When rhombohedral La3N2 (space group R-3m) is calculated with r²SCAN+rVV10, the plasma frequency is 3.20 eV, the √⟨v_F²⟩ is 3.78 ×10⁵ m/s, the λ × ρ0 is 19.2 ×10⁻¹⁶ Ω m², the smallest intraband plasma frequency is 2.52 eV, the plasma frequency along the direction where it is highest is 3.49 eV and the ρλ along the most favorable axis is 16.5 ×10⁻¹⁶ Ω m².